When 4H-polytype SiC(0001) with a single H on each top Si atom, after it has adsorbed 6.1 HCl per nm² (0.98 nm² cell) is calculated with RPBE//r2SCAN+rVV10 (remark: a rebuilt layer, which a real surface needn't reach; on the hexagonally stacked one of this polytype's two terraces; r2SCAN+rVV10 missed its lab check on level shifts), the shift of the vacuum level from the unmodified surface (against the potential deep in the slab) is 0.50 eV.
When the band of the rock of CH3 bonded to Si (mixed with the antisymmetric Si-C stretch of CH3 bonded to Si; the 3rd highest in wavenumber of 3 such; one mode per cell) at the reacting site after the step O-H* + SiMe3(NEt2) → O-SiMe2(NEt2)* + CH4 on amorphous SiO2 with 4.1 OH per nm² (1.5 nm² cell) is calculated with PBEsol (remark: not checked against measurements; one small patch, and a learned potential made the glass; the product may have lower forms; rough, from few k-points), the infrared intensity (per cell, summed over both in-plane directions) is 0.2 km/mol.
We ran r²SCAN on interstitial O near the SiO2/Si0.75Ge0.25(001) interface, with Si0.75Ge0.25 strained to match Si (1.9 Å into the amorphous SiO2 from interface 1, bonded to 1 Ge + 2 Si at charge +1, bonded to 2 Si at charge -2) (remark: one site in one model; shallow levels aren't counted) and found that its stable charge across the gap of Si0.75Ge0.25 is 0.00 e.
We ran harmonic transition-state theory on r2SCAN+rVV10//rev-vdW-DF2 on the reaction Ti(CH3)Cl* → TiCl* + CH3* on Al-terminated Al3Ti(110) precovered with 5.7 Al(CH3) per nm² (1.4 nm² cell) (remark: the same calculation in rev-vdW-DF2 missed its lab check on clean surfaces' barriers; the layer has a lower arrangement that the search missed; the saddle has no imaginary mode on a rigid slab; the search may have missed a lower arrangement of the layer) and found that its log10 of the forward rate constant in s⁻¹ (200 °C) is 4.9, its log10 of the forward rate constant in s⁻¹ (300 °C) is 6.3 and its log10 of the forward rate constant in s⁻¹ (400 °C) is 7.3.
We ran HSE06 on a manganese-for-aluminum substitution in 2H-aluminium nitride (charge 0, spin 2, about C3v symmetry, nucleus: Al with 4 N at 1.88 to 1.91 Å, 3.09 Å from the atom with the most spin, mean of 3 alike) and found that its quadrupole coupling eQVzz/h of ²⁷Al is -2.59 MHz, its field-gradient asymmetry η is 0.88, its net spin on the atom (in its Voronoi cell) is 0.007 electrons, its net s spin on the atom (in its PAW sphere) is 0.002 electrons, its net p spin on the atom (in its PAW sphere) is 0.004 electrons and its net d spin on the atom (in its PAW sphere) is 0.001 electrons.
We ran ωB97M-V//r2SCAN+rVV10 on HCOOH on hydroxylated monoclinic HfO2(001) with 7.6 bridging OH per nm² (coverage 0.95 per nm², reacted: split into CHO2 (on Hf) and H (on O), 1 O-H bond opened) (remark: not checked against measurements; other products may be lower) and found that its reactive adsorption energy from the gas (negative if exothermic) is -1.65 eV.
We ran rev-vdW-DF2 on the reaction SiH3N(CH3)2* → SiH2N(CH3)2* + H* on Si-terminated PtSi(011) (axes b < a < c) precovered with 5.1 F per nm² (1.58 nm² cell) (remark: the surface itself rearranges; the layer rearranges into a higher form than its reference, and a lower one may exist; DFT didn't follow the whole path) and found that its Si-H distance in the transition state (breaking bond) is 2.23 Å, its magnitude of the transition state's imaginary frequency (rigid slab) is 222 cm-1, its net Bader charge on the adsorbate in the transition state is 0.44 e and its zero-point correction to the forward barrier is 0.00 eV.
We ran HSE06 on C on O's site next to W on Hf's site in HfZrO4 in Pc (polar orthorhombic phase, Hf and Zr in alternate (001) planes, charge -1, spin 1/2, on the O site with 1 Hf and 2 Zr at a mean 2.11 Å, about C1 symmetry, nucleus: Zr with 6 O at 2.10 to 2.28 Å and 1 C at 2.15 Å, 3.53 Å from the atom with the most spin) and found that its net spin on the atom (in its Voronoi cell) is -0.008 electrons, its net s spin on the atom (in its PAW sphere) is -0.002 electrons, its net p spin on the atom (in its PAW sphere) is -0.001 electrons and its net d spin on the atom (in its PAW sphere) is -0.005 electrons.
When Hf-doped In2O3 (Ia-3, 4.8×10²⁰ cm⁻³, 1.56% of In sites substituted) (periodic array of neutral dopants, site beside 6 O, at the undoped r2SCAN lattice, site symmetry 2, no spin-orbit coupling) is calculated with LAK on r2SCAN geometries (remark: not checked against measurements; another form is close in energy, and other methods may prefer it), the Fermi level above the conduction band edge (undoped host with as many electrons in jellium) is 0.814 eV.
We ran RPBE//r2SCAN+rVV10 on the etch step Cl(g) → Cl (on its neighbour Si), with none of the surface's bonds parted (the first reaction of Cl• near the C-Si back bond of (*Si)2(*SiCl)CCl; C in place of the reacting Si atom) on silicon (100)-(2×1) with a single chlorine on each dimer atom (1.18 nm² cell) (remark: not checked against measurements; without the halogen atom's spin-orbit coupling) and found that its adsorption energy before reaction (negative if bound) is -0.18 eV.
We ran optB86b-vdW on a bilayer of GaSe-type Ga2SSe (Se-Ga-Ga-S from the bottom) on GaSe in AbbA CbbC stacking (sites lettered from the bottom, anions in capitals, strained to a common lattice) (remark: not checked against measurements; sensitive to the choice of valence shells) and found that its energy relative to AbbA BaaB stacking is 0.01 meV per unit cell and its interlayer spacing between the facing atomic planes is 3.212 Å.
When P-4m2 GaAlAs2 doped with 1.4×10²¹ cm⁻³ Mg (12.5% of the Ga sites) (ordered alloy, periodic array of neutral dopants, at the undoped r2SCAN lattice, no spin-orbit coupling) is calculated with HSE06 on r2SCAN geometries (remark: not checked against measurements), the Fermi level below the valence band edge (undoped host with as many holes in jellium) is 0.297 eV.
We ran r2SCAN+rVV10 on the band of the skeletal bend at C bonded to O and Ru (mixed with the skeletal bend at Ru bonded to six C and N; 2 modes per cell) at the reacting site after the step Ru(dmbd)(CO)3 → Ru(dmbd)(CO)2* + CO (dmbd = 2,3-dimethylbutadiene) on β-Si3N4(0001) surface terminated with 6.0 NH2 and 6.0 NH per nm² (1.5 nm² cell) (remark: such values missed their lab check in r2SCAN+rVV10; the product may have lower forms; less sure, as it couples to atoms that were held) and found that its harmonic wavenumber of the band's lowest mode is 465 cm-1 and its harmonic wavenumber of the band's highest mode is 492 cm-1.
We ran r²SCAN on an O atom (bonded to 1 Ga and 3 Zn; 2.87 Å from the defect) at an O vacancy holding one H (charge -1; as H on metal; the missing O was bonded to 2 Ga and 1 Zn; nearest metals Ga at 1.4 Å, Ga at 2.0 Å, Zn at 2.0 Å, Ga at 3.3 Å and Ga at 3.5 Å) in amorphous Ga-Zn mixed oxide with a molar Ga-to-Zn ratio of 1:1 (remark: such values missed their lab check; a learned potential made the glass; metals trap two of the electrons; includes a lasting rearrangement of the glass) and found that its quadrupole coupling C_Q of ¹⁷O is -3.67 MHz and its field-gradient asymmetry η is 0.30.
When Na on Nb's site in B-Nb2O5 in C2/c is calculated with HSE06 (remark: the host's gap is unsure), the transition level above valence band (0/-1) is 1.75 eV, the transition level below conduction band (0/-1) is 2.33 eV, the transition level above valence band (-1/-4) is 1.82 eV and the transition level below conduction band (-1/-4) is 2.26 eV.
When OH on S's site in free-standing monolayer SnS (puckered) is calculated with r2SCAN+rVV10 (remark: an unsure charge correction; such values missed their lab check), the transition level above valence band (-1/-2) is 2.57 eV, the transition level below conduction band (-1/-2) is -0.70 eV and the transition level relative to the vacuum level (-1/-2) is -2.38 eV.